Simulation summary

- La4SbP2S [P2/m]: HSE06 calculated band gap 0.00 eV
- TaS2 [R-3m], -3% strain along the [11-20] axis, no transverse cell relaxation: r2SCAN+rVV10 near-Fermi-level density of states (DOS, window half-width ≈ 0.2 eV) 0.461 states/eV per atom, mean Fermi velocity ⟨vF⟩ 5.682 10⁵ m/s
- NiCoFe2Ge8 [Immm], (010)-plane biaxial strain: +1.6%: AM05 near-Fermi-level density of states (DOS, window half-width ≈ 0.4 eV) 0.407 states/eV per atom, spin polarization around the Fermi energy 18.15 %, max. atomic spin moment ms 0.665 Bohr magnetons
- CoTi2 [I4/mmm], ε_[110] = +1.2%, uniaxial: LDA (VWN) magnetic moment per atom 0.00 μB/atom